[r2SCAN+rVV10] Y2O3 glass, one H2 molecule, at one cell's bottleneck, in a ring of 4 Y and 4 O atoms, centred 1 Å from the nearest atom of the undisturbed glass, closest contact H to O 1.61 Å (remark: a learned potential made the glass; bonds of the glass change; for the intact gas, which may also react with the glass): hop length = 2.0 Å, maximum host-atom displacement between the endpoints of the migration step = 0.7 Å, hopping barrier for that one jump from its shallower minimum, using coarser settings = 0.33 eV, diffusion barrier of that individual hop from its more stable site, with coarser settings = 0.57 eV
[r2SCAN+rVV10] Zr2Al2O7 glass, one Ar atom, at one cell's bottleneck, in a ring of 4 Al, 1 Zr and 5 O atoms, centred 2.17 Å from the nearest atom of the undisturbed glass, closest contact Ar to O 2.39 Å (remark: a learned potential made the glass; bonds of the glass change; a lower path may be missing): hop length = 1.4 Å, maximum host-atom displacement between the endpoints of the migration step = 2.4 Å, hopping barrier for that one jump from its shallower minimum, using coarser settings = 1.40 eV, diffusion barrier of that individual hop from its more stable site, with coarser settings = 1.86 eV
[r2SCAN+rVV10] GeO2 glass, one N2 molecule, at one cell's bottleneck, in a ring of 7 Ge and 7 O atoms, centred 2.2 Å from the nearest atom of the undisturbed glass, closest contact N to O 2.55 Å (remark: a learned potential made the glass): hop length = 7.3 Å, maximum host-atom displacement between the endpoints of the migration step = 0.4 Å, hopping barrier for that one jump from its shallower minimum, using coarser settings = 0.73 eV, diffusion barrier of that individual hop from its more stable site, with coarser settings = 0.78 eV